At the rev-vdW-DF2 level, SiH2CH3 on Si-terminated IrSi(011) (cell axes b < a < c) pre-covered with 8.9 Cl/nm² (1.57 nm² of surface per periodic cell) (remark: this method missed its lab check on clean surfaces) shows a formation energy relative to CH4(g), SiH4(g) and H2(g) of -0.88 eV and a change in adsorption energy relative to the clean surface (positive = weaker binding) of 0.46 eV.

According to HSE06 hybrid DFT, As on Si's site near the interface of pseudomorphic Si0.75Ge0.25 on Si(001) (2.0 Å into the Si from interface 1, at a site bonded to 4 Si, Fermi level at the VBM of Si0.75Ge0.25, against grey As and Si) (remark: one site in one model; not checked against measurements) has an E^f (q = +1) of -0.23 eV.

According to r2SCAN meta-GGA, molybdenum on the aluminum site near the interface of a-Al2O3 on a-InGaZnO4 (0.6 Å into the amorphous Al2O3 from interface 2, at a site bonded to 4 O, Fermi level at the VBM of amorphous InGaZnO4, against bcc Mo and fcc Al) (remark: one site in one model; includes a wider rearrangement of the stack; not converged with the cell's size; an unsure charge correction; not checked against measurements) has an E^f (q = +3) of -1.05 eV.

At the HSE06 hybrid DFT level, a near-interface oxygen vacancy in the a-Al2O3/ZnO(11-20) stack (in a-Al2O3, 3.1 Å from interface 1, site bonded to 4 Al, EF at the ZnO VBM, referenced to molecular O2) (remark: one site in one model; a lower structure may be missing; not checked against measurements) shows an E^f (q = +2) of -1.94 eV.

According to RPBE//rev-vdW-DF2, BH2(ads) on Ru(10-15) with an initial acetylacetonate coverage of 1.8 per nm² (1.69 nm² cell, acac: acetylacetonate) (remark: the same calculation in rev-vdW-DF2 missed its lab check on clean surfaces) has an E_f (vs. BH3(g), H2(g)) of -2.28 eV.

At the HISS level, an As vacancy near the HfO2/Ga-terminated GaAs(001) interface (1.8 Å into the GaAs from interface 1, the upper cation-terminated (001) face of GaAs against HfO2, at a site bonded to 4 Ga, Fermi level at the VBM of GaAs, against grey As) (remark: one site in one model; not checked against measurements) shows an E^f (q = +3) of 1.67 eV, an E^f (q = +2) of 2.22 eV, an E^f (q = +1) of 2.26 eV, an E^f (q = 0) of 3.46 eV and an E^f (q = -1) of 4.61 eV.

At the HSE06 hybrid DFT level, near-interface O interstitial in HfO2/Ge(001) (7.2 Å into the Ge from interface 2, the lower (001) face of Ge against HfO2, bonded to 2 Ge at charge 0, Fermi level at the VBM of Ge, against O2 molecules) (remark: one site in one model; not checked against measurements) shows an E^f (q = 0) of -1.23 eV.

At the optB88-vdW//rev-vdW-DF2 level, atomic H adsorbed on Al-terminated Al3Ti(110) precovered with 3.6 N(CH3)2 per nm² (1.4 nm² cell) (remark: the same calculation in rev-vdW-DF2 missed its lab check on clean surfaces) shows a H2(g)-referenced formation energy of -0.39 eV and a change in adsorption energy relative to the clean surface (positive = weaker binding) of -0.26 eV.